r²SCAN, for the best-conducting or the mean polarisation run on Co2CuGe2 in Pmma (remark: above a zero of ε1 at 2.28 eV that is too damped to count) finished: lowest plasmon energy (best-conducting or mean polarization) = 18.47 eV
r²SCAN, for the best-conducting or the mean polarisation run on La5IrIn2 in Pbam (remark: above a zero of ε1 at 0.28 eV that is too damped to count) finished: lowest plasmon energy (best-conducting or mean polarization) = 11.76 eV
r²SCAN, for the best-conducting or the mean polarisation run on ThRh2In2 in Cmc21 (remark: above a zero of ε1 at 0.32 eV that is too damped to count) finished: lowest plasmon energy (best-conducting or mean polarization) = 13.54 eV
r²SCAN, for the best-conducting or the mean polarisation run on Nb6RhPd in Pm-3 (remark: above a zero of ε1 at 0.32 eV that is too damped to count) finished: lowest plasmon energy (best-conducting or mean polarization) = 10.27 eV
r²SCAN, for the best-conducting or the mean polarisation run on SmCu2Si2 in I4/mmm, wavelength: 633, thickness: 10 (remark: above a zero of ε1 at 1.12 eV that is too damped to count) finished: lowest plasmon energy (best-conducting or mean polarization) = 16.05 eV
PBEsol, for the best-conducting or the mean polarisation run on Cr2C in P-31m, wavelength: 633, thickness: 10 (remark: above a zero of ε1 at 4.63 eV that is too damped to count) finished: lowest plasmon energy (best-conducting or mean polarization) = 11.07 eV
r²SCAN, for the best-conducting or the mean polarisation run on Bi5Se8 in F-43m (remark: above a zero of ε1 at 0.12 eV that is too damped to count) finished: lowest plasmon energy (best-conducting or mean polarization) = 7.88 eV
r²SCAN+rVV10, for the best-conducting or the mean polarisation run on La2In3Bi3 in Pmmm finished: lowest plasmon energy (best-conducting or mean polarization) = 11.32 eV
r²SCAN, for the best-conducting or the mean polarisation run on ZrCu2Si2 in I4/mmm (remark: above a zero of ε1 at 0.68 eV that is too damped to count) finished: lowest plasmon energy (best-conducting or mean polarization) = 17.94 eV
r²SCAN, for the best-conducting or the mean polarisation run on TbMgPd in P-62m (remark: above a zero of ε1 at 2.73 eV that is too damped to count) finished: lowest plasmon energy (best-conducting or mean polarization) = 11.73 eV
r²SCAN, for the best-conducting or the mean polarisation run on Fe5Al4Si in C2/m, wavelength: 633, thickness: 10 (remark: above a zero of ε1 at 0.97 eV that is too damped to count) finished: lowest plasmon energy (best-conducting or mean polarization) = 20.31 eV
r²SCAN, for the best-conducting or the mean polarisation run on Zr2TaTe6 in C2/m (remark: above a zero of ε1 at 0.87 eV that is too damped to count) finished: lowest plasmon energy (best-conducting or mean polarization) = 17.20 eV
PBEsol, for the best-conducting or the mean polarisation run on D019 Ti3In in P63/mmc, wavelength: 532, thickness: 10 (remark: above a zero of ε1 at 0.57 eV that is too damped to count) finished: lowest plasmon energy (best-conducting or mean polarization) = 13.76 eV
r²SCAN, for the best-conducting or the mean polarisation run on CoPbGe in F-43m (remark: above a zero of ε1 at 0.94 eV that is too damped to count) finished: lowest plasmon energy (best-conducting or mean polarization) = 15.07 eV
r²SCAN, for the best-conducting or the mean polarisation run on Ba2ZnSi3 in Fmmm (remark: above a zero of ε1 at 0.68 eV that is too damped to count) finished: lowest plasmon energy (best-conducting or mean polarization) = 11.31 eV
r²SCAN, for the best-conducting or the mean polarisation run on Nb6RhAu in Pm-3 (remark: above a zero of ε1 at 0.88 eV that is too damped to count) finished: lowest plasmon energy (best-conducting or mean polarization) = 15.60 eV
r²SCAN, for the best-conducting or the mean polarisation run on ScHf2N3 in P-3m1 finished: lowest plasmon energy (best-conducting or mean polarization) = 2.81 eV
r²SCAN+rVV10, for the best-conducting or the mean polarisation run on Cu8As in I4/mmm finished: lowest plasmon energy (best-conducting or mean polarization) = 13.72 eV
r²SCAN, for the best-conducting or the mean polarisation run on Fe7Ni3 in P4/mmm (remark: above a zero of ε1 at 1.35 eV that is too damped to count) finished: lowest plasmon energy (best-conducting or mean polarization) = 8.62 eV
PBEsol, for the best-conducting or the mean polarisation run on sudburyite (PdSb) in P63/mmc, wavelength: 633, thickness: 10 finished: lowest plasmon energy (best-conducting or mean polarization) = 14.70 eV
r²SCAN, for the best-conducting or the mean polarisation run on Pd5InAl2 in I4/mmm (remark: above a zero of ε1 at 3.85 eV that is too damped to count) finished: lowest plasmon energy (best-conducting or mean polarization) = 14.89 eV
r²SCAN, for the best-conducting or the mean polarisation run on platinum digermanide in Pnnm (remark: above a zero of ε1 at 1.60 eV that is too damped to count) finished: lowest plasmon energy (best-conducting or mean polarization) = 17.20 eV
r²SCAN, for the best-conducting or the mean polarisation run on TaRhGe in Pnma (remark: above a zero of ε1 at 0.15 eV that is too damped to count) finished: lowest plasmon energy (best-conducting or mean polarization) = 21.83 eV
r²SCAN, for the best-conducting or the mean polarisation run on YPtGe in Pnma (remark: above a zero of ε1 at 1.71 eV that is too damped to count) finished: lowest plasmon energy (best-conducting or mean polarization) = 15.94 eV
r²SCAN, for the best-conducting or the mean polarisation run on Sc5GeSe5 in C2/m finished: lowest plasmon energy (best-conducting or mean polarization) = 0.90 eV
r²SCAN, for the best-conducting or the mean polarisation run on Ti5Ru in P4/mmm (remark: above a zero of ε1 at 1.45 eV that is too damped to count) finished: lowest plasmon energy (best-conducting or mean polarization) = 15.99 eV
r²SCAN, for the best-conducting or the mean polarisation run on Sr3Pd2P3 in P-62m finished: lowest plasmon energy (best-conducting or mean polarization) = 1.87 eV
r²SCAN, for the best-conducting or the mean polarisation run on Ta3GaC2 in P63/mmc (remark: above a zero of ε1 at 0.22 eV that is too damped to count) finished: lowest plasmon energy (best-conducting or mean polarization) = 22.61 eV
PBEsol, for the best-conducting or the mean polarisation run on ZnAl5O8 in F-43m, wavelength: 633, thickness: 10 finished: lowest plasmon energy (best-conducting or mean polarization) = 1.57 eV
r²SCAN, for the best-conducting or the mean polarisation run on ZrNiAl-type LaPdSn (remark: above a zero of ε1 at 0.41 eV that is too damped to count) finished: lowest plasmon energy (best-conducting or mean polarization) = 12.95 eV
r²SCAN, for the best-conducting or the mean polarisation run on TiTa2Nb2 in C2/m (remark: above a zero of ε1 at 2.20 eV that is too damped to count) finished: lowest plasmon energy (best-conducting or mean polarization) = 10.04 eV
r²SCAN, for the best-conducting or the mean polarisation run on Ti8Si in I4/mmm (remark: above a zero of ε1 at 2.08 eV that is too damped to count) finished: lowest plasmon energy (best-conducting or mean polarization) = 17.52 eV